First-principles data

## V_O defect in the interface region of a-SiO₂ on a-InGaZnO₄, d = 4.3 Å from interface 2 into a-SiO₂, local coordination 2 × Si
TASK results
remark: one site in one model; includes a wider rearrangement of the stack; not converged with the cell's size; the same calculation in HSE06 missed its lab check
thermodynamic transition level ε(+2/0) relative to the valence band maximum of amorphous InGaZnO₄: 2.03 eV